First-principles data

## β-Ga2O3 (C2/m), Li on Ga's site next to interstitial Li, charge 0, spin 1/2, on the Ga site with 4 O at a mean 1.84 Å, about C1 symmetry, nucleus: Li with 4 O at 1.79 to 2.10 Å, 1 Li at 2.24 Å and 1 Ga at 2.54 Å, part of the defect, 1.9 Å from the atom with the most spin
HSE06 results
remark: a lower, rearranged state exists
isotropic HFCC of ⁷Li: -1.20 MHz
dipolar HFCC A_dip of ⁷Li (A∥ = A_iso + 2A_dip): 3.27 MHz
⁷Li quadrupolar coupling constant CQ: -0.28 MHz
nuclear quadrupole coupling asymmetry η: 0.60
net unpaired spin inside the atomic Voronoi polyhedron: 0.001 electrons

## monoclinic ZrO2, Tc_Zr center, total magnetic moment 1 μB for q = -2 and 2 μB for q = -3
HSE06 results
remark: the spin is unsure; a lower electronic state was found; one charge is never the lowest (negative U); one vibration describes it poorly; the host also self-traps holes; from an extrapolated curve; such barriers missed their lab check, and real ones can be far lower
Marcus barrier for valence-band hole capture by the -3 charge state: 1.11 eV